DFT results

r2SCAN+D4 predicts that a neutral S vacancy (site 2 of 2) in KNaLi2S2 [P4mm] (24-atom cell, from the pure elements) has a defect formation energy of 5.30 eV. EV93 gives a 2D form of TiP<sub>2</sub>S<sub>6</sub> [R3, no. 146] (1 ML) a mean electron mass of 4.77 m_e. LDA predicts that Sr<sub>2</sub>Ca<sub>2</sub>SbBiO(100) [I4mm, no. 107] (t<sub>film</sub> = 7.1 Å) has a computed band gap of 0.00 eV. BEEF-vdW gives TiAs [Cmcm, no. 63] a density of states within about 0.4 eV of the Fermi level of 0.564 states/eV per atom. r²SCAN gives BaAuZnIn [R3m] a computed band gap of 0.00 eV. r²SCAN predicts that the (101) surface of MgTa4Rh5 [P4/mmm] (11.4 Å film) has a density of states within about 0.2 eV of the Fermi level of 0.697 states/eV per atom. rev-vdW-DF2 predicts that the (001) surface of α-Sr2VO4 [I4/mmm] (12.6 Å film) has a work function of 2.08 eV. EV93 gives a 2D form of SnO [Pca2<sub>1</sub>, no. 29] (1 ML) a mean electron mass of 0.75 m_e. optB86b-vdW+U gives ordered EuMg<sub>0.5</sub>Zn<sub>0.5</sub>Al<sub>3</sub> [C222, no. 21] a density of states within about 0.4 eV of the Fermi level of 0.283 states/eV per atom, a spin polarisation near the Fermi level of 2.00 % and a largest spin moment on one atom of 6.727 μB. rVV10 predicts that neutral S on the Hf site (S<sub>Hf</sub>) (next to 4 S and 2 Se) in Hf<sub>2</sub>VS<sub>3</sub>Se<sub>3</sub> [P1, no. 1] (supercell of 36 atoms) has a density of states within about 0.4 eV of the Fermi level of 0.325 states/eV per atom, a spin polarisation near the Fermi level of 72.19 %, a net spin moment of the cell of 4.023 μB and a largest spin moment on one atom of 1.164 μB. GAM gives MoAs<sub>2</sub>(010) [C2/m, no. 12] (t<sub>film</sub> = 4.9 Å) (remark: doubtful: it includes the strain energy of another functional's geometry) a surface energy of 1.16 J/m2. HSE predicts that a neutral Li interstitial in BaMg2As2 [I4/mmm] (45-atom cell) (remark: doubtful: the k-mesh, or the interpolation on it, may be too coarse) has a computed widest gap near the Fermi level of 1.089 eV. r²SCAN gives Nb substituting for U in UO3 [P212121] (1 in 8) a net spin moment of the cell of 1 μB and a largest spin moment on one atom of 0.759 μB. LAK gives trirutile-type MgBi<sub>2</sub>O<sub>6</sub>(001) (t<sub>film</sub> = 19.6 Å) an ionization energy of 6.90 eV. GGA-PBEsol predicts that PbSn<sub>5</sub>Se<sub>5</sub>S [Cm, no. 8] has a density of 6.490 g/cm³, a mean distance to the nearest neighbour of 2.925 Å, a lattice constant a of 7.271 Å, a lattice constant b of 12.60 Å, a lattice constant c of 7.273 Å and a β of the conventional cell of 109.5 °. r2SCAN+D4 predicts that ordered Mg<sub>0.5</sub>Cd<sub>0.5</sub>S<sub>0.5</sub>Se<sub>0.5</sub>(010) [Pmc2<sub>1</sub>, no. 26] (t<sub>film</sub> = 14.4 Å) has a surface energy of 0.48 J/m2.